PdZr2AsTe2 [R3m, no. 160] / DFT-r2SCAN / density 7.07 g/cm³ / cohesive energy 4.69 eV/atom / states at Fermi level 0.435 per eV per atom
Hf2Zn2N [P-1, no. 2] / DFT-r2SCAN / density 10.85 g/cm³ / cohesive energy 4.88 eV/atom / states at Fermi level 0.272 per eV per atom
InGaAl2P4 [Pmn21, no. 31] / DFT-r2SCAN / density 3.48 g/cm³ / energy above competing phases 12 meV/atom / cohesive energy 3.84 eV/atom
Bi7As9O24 [P1] / DFT-r2SCAN / density 6.49 g/cm³ / energy above competing phases 54 meV/atom / cohesive energy 4.03 eV/atom
ScCuSi [P63/mmc, no. 194] / DFT-r2SCAN / density 4.76 g/cm³ / cohesive energy 4.85 eV/atom / states at Fermi level 0.395 per eV per atom; vs experimental value: ScCuSi (TiNiSi type, Pnma): density 4.81 g/cm³ (X-ray density, X-ray diffraction)
BaCdZnAs2 [Cmme] / r2SCAN+rVV10 / density 6.33 g/cm³ / energy above competing phases 55 meV/atom / cohesive energy 3.04 eV/atom
Ru2Ir3Pt2B5 [P3m1, no. 156] / r2SCAN+rVV10 / density 15.06 g/cm³ / energy above competing phases 89 meV/atom / cohesive energy 6.88 eV/atom / states at Fermi level 0.47 per eV per atom
SrPt3Al2 [P6/mmm] / DFT-r2SCAN / density 11.03 g/cm³ / energy above competing phases -37 meV/atom / cohesive energy 5.44 eV/atom / states at Fermi level 0.22 per eV per atom
LuNb4Se8 [P63/mmc, no. 194] / r2SCAN+rVV10 / density 6.74 g/cm³ / energy above competing phases -8 meV/atom / cohesive energy 5.36 eV/atom / states at Fermi level 0.32 per eV per atom
HoAlTeO6 [P312] / r2SCAN+rVV10 / density 6.59 g/cm³ / energy above competing phases 0 meV/atom
TiPt5Ge [P4/mmm, no. 123] / DFT-r2SCAN / density 16.56 g/cm³ / energy above competing phases -42 meV/atom / cohesive energy 6.02 eV/atom / states at Fermi level 0.19 per eV per atom
ThPaN2 [P4/mmm, no. 123] / DFT-r2SCAN / density 12.62 g/cm³ / energy above competing phases 43 meV/atom / cohesive energy 7.19 eV/atom / states at Fermi level 0.48 per eV per atom
GdYGaHf3N3 [C2/m, no. 12] / DFT-r2SCAN / density 10.44 g/cm³ / cohesive energy 6.40 eV/atom / states at Fermi level 0.299 per eV per atom
NaLi17Cu9Sn9 [P3m1] / r2SCAN+rVV10 / density 5.32 g/cm³ / energy above competing phases 21 meV/atom / cohesive energy 3.00 eV/atom / states at Fermi level 0.26 per eV per atom
SrIr4In2Ge4 [I-42m, no. 121] / DFT-r2SCAN / density 10.81 g/cm³ / cohesive energy 5.15 eV/atom
NdHoSiO4Te [Pbcm] / DFT-r2SCAN / density 7.23 g/cm³ / energy above competing phases 31 meV/atom
KLi8Ba15Sc8Si16 [P1, no. 1] / r2SCAN+rVV10 / density 3.61 g/cm³ / energy above competing phases 21 meV/atom / cohesive energy 3.83 eV/atom / states at Fermi level 0.13 per eV per atom
BaTi10Tc8Ge2 [P4/mmm] / DFT-r2SCAN / density 7.11 g/cm³ / energy above competing phases 22 meV/atom / cohesive energy 5.65 eV/atom / states at Fermi level 0.77 per eV per atom
Ti3ZnC [Pm-3m, no. 221] / DFT-r2SCAN / density 5.14 g/cm³ / energy above competing phases 7 meV/atom / cohesive energy 5.19 eV/atom / states at Fermi level 0.59 per eV per atom
KSc(CO3)2 [I-42d, no. 122] / DFT-r2SCAN / density 2.46 g/cm³ / energy above competing phases 72 meV/atom / cohesive energy 5.91 eV/atom
InGaSe3 [P31c, no. 159] / r2SCAN+rVV10 / density 5.33 g/cm³ / energy above competing phases 32 meV/atom / cohesive energy 3.42 eV/atom
Li3Ti3V5Co8Ge8 [R3m, no. 160] / DFT-r2SCAN / density 6.98 g/cm³ / cohesive energy 4.54 eV/atom
Zr2Fe2GeSi [Pmma, no. 51] / DFT-r2SCAN / density 6.82 g/cm³ / energy above competing phases 4 meV/atom / cohesive energy 5.53 eV/atom / states at Fermi level 0.53 per eV per atom
Mn2Al3Si [P4mm, no. 99] / DFT-r2SCAN / density 4.69 g/cm³ / energy above competing phases 72 meV/atom / cohesive energy 3.87 eV/atom / states at Fermi level 0.22 per eV per atom
BaLaH2OF [P4/nmm, no. 129] / r2SCAN+rVV10 / density 4.88 g/cm³ / energy above competing phases 41 meV/atom / cohesive energy 4.88 eV/atom
CsLiCu2Si4O12 [C2/m, no. 12] / r2SCAN+U / density 3.74 g/cm³ / energy above competing phases 33 meV/atom
HgCd3Se8 [R-3, no. 148] / r2SCAN+rVV10 / density 6.58 g/cm³ / energy above competing phases 40 meV/atom / cohesive energy 2.56 eV/atom
Li2FeO2 [C2/m] / r2SCAN+U / density 3.78 g/cm³ / energy above competing phases 66 meV/atom
PdSnTe [Pbca] / DFT-r2SCAN / density 8.14 g/cm³ / energy above competing phases -55 meV/atom / cohesive energy 3.66 eV/atom / states at Fermi level 0.16 per eV per atom
KSc24Te27 [P-62m, no. 189] / r2SCAN+rVV10 / density 5.28 g/cm³ / energy above competing phases 40 meV/atom / cohesive energy 4.63 eV/atom / states at Fermi level 0.59 per eV per atom
BaSr7Si4Se6 [P21/m, no. 11] / DFT-r2SCAN / density 4.05 g/cm³ / energy above competing phases 38 meV/atom / cohesive energy 4.38 eV/atom
Mn4NiBi4 [P4/mcc, no. 124] / DFT-r2SCAN / density 7.46 g/cm³ / energy above competing phases 93 meV/atom / cohesive energy 2.97 eV/atom / states at Fermi level 0.43 per eV per atom